Formula & System & Functional & Remark & Energy measured from the phase-separated perovskites 0.75 SrTiO$_3$ + 0.25 SrHfO$_3$ [meV per formula unit] \\
\hline
superlattice of alternating (111) layers of perovskite SrTiO$_3$ and SrHfO$_3$ & 3 and 1 cation planes in turn, stress-free & HSE06 on r²SCAN+rVV10 geometries & not checked against measurements & 57.8 \\